Calculated properties

formula & case & method & remark & result \\
\hline
SiHCl₃* → SiCl₃* + H* on the Si-terminated tetragonal MoSi₂(112) surface with 4.0 N(CH₃)₂/nm² preadsorbed & 1.24 nm² cell & RPBE//rev-vdW-DF2 & the barrier may be too low, as DFT didn't follow the whole path; the reactant is unbound in this method, so this means little & activation energy from the adsorbed reactant 1.45 eV \\
reaction Ni(Me-amd)* → Ni* + Me-amd* on Al-terminated NiAl(100) & Me-amd: N,N'-dimethylacetamidinate & rev-vdW-DF2 & this method missed its lab check; an earlier saddle may be higher & activation energy from the adsorbed reactant 0.57 eV \\
step H₂O* → OH* + H* on hfac-precovered Ru(0001) (1.3 hfac/nm²) & 1.59 nm² cell, hfac: hexafluoroacetylacetonate & r2SCAN+rVV10//rev-vdW-DF2 & the same calculation in rev-vdW-DF2 missed its lab check on clean surfaces' barriers; the barrier may be too high, as the path starts above the reactants' lowest state & activation energy from the adsorbed reactant 1.44 eV; reverse activation barrier from the separately adsorbed products 1.58 eV \\
elementary step CHCHNH₂* + * → CHCHNH* + H* on Ni₂Al₃(101̄1) with Al termination & - & r2SCAN+rVV10//rev-vdW-DF2 & the same calculation in rev-vdW-DF2 missed its lab check & activation energy from the adsorbed reactant 1.14 eV \\
the reaction Rh(acac)(cod)* → Rh(cyclo[CCH2CH2CHCHCH2CH2CH])(acac)* + H* on Rh(211) precovered with 11.2 H per nm² & 1.78 nm² cell, acac: acetylacetonate, cod: 1,5-cyclooctadiene & optB88-vdW//rev-vdW-DF2 & the same calculation in rev-vdW-DF2 missed its lab check on clean surfaces' barriers & activation energy from the adsorbed reactant 0.10 eV; ETS relative to the gas-phase reactant -1.96 eV \\
*CH₃CH(CH₃)OH → *CH₃CH(CH₃)O + *H on Ir(111) predosed with chlorine to 7.8 atoms nm⁻² & 1.03 nm² cell & optB88-vdW//rev-vdW-DF2 & the same calculation in rev-vdW-DF2 missed its lab check on clean surfaces' barriers; the layer rearranges into a higher form than its reference, and a lower one may exist; the barrier may be too high, as the path starts above the reactants' lowest state; the search may have missed a lower arrangement of the layer & activation energy from the adsorbed reactant 1.36 eV \\
HCHO* → CH₂* + O* on Mo(110) precovered with 1.7 C₆H₆/nm² & 1.75 nm² cell & optB88-vdW//rev-vdW-DF2 & the same calculation in rev-vdW-DF2 missed its lab check on clean surfaces' barriers & activation energy from the adsorbed reactant 0.43 eV; reverse activation barrier from the separately adsorbed products 2.04 eV \\
CH₃C(C)CH(a) → CH₃CC(a) + CH(a), RuAl(110), Al/Ru termination & - & optB88-vdW//rev-vdW-DF2 & the same calculation in rev-vdW-DF2 missed its lab check & activation energy from the adsorbed reactant 0.76 eV \\
reaction Cu(P(CH3)3)(acac)* → Cu(P(CH3)3)* + acac* on Al-terminated θ-CuAl2(001) precovered with 1.6 acac per nm² & 1.83 nm² cell, acac: acetylacetonate & optB88-vdW//rev-vdW-DF2 & the same calculation in rev-vdW-DF2 missed its lab check on clean surfaces' barriers; the surface itself rearranges; an adsorbed state may be short-lived; it may split as it lands; the layer rearranges into a higher form than its reference, and a lower one may exist; only an estimate, as no saddle converged & activation energy from the adsorbed reactant 0.27 eV \\